According to r2SCAN meta-GGA, a Σ3(111) grain boundary in Cu has a γ_GB of 0.0300 J m-2, an excess free volume of 0.00918 Å and a specific GB resistivity γ of 0.029 fΩ m².
According to PET-MAD (a learned potential), a Σ11(332) GB in molybdenum has a γ_GB of 1.784 J m-2 and an excess free volume of 0.170 Å.
According to r2SCAN meta-GGA, the second configuration of the (10-14) grain boundary in ruthenium has a γ_GB of 1.90 J m-2, an excess free volume of 0.279 Å and a specific GB resistivity γ of 0.511 fΩ m².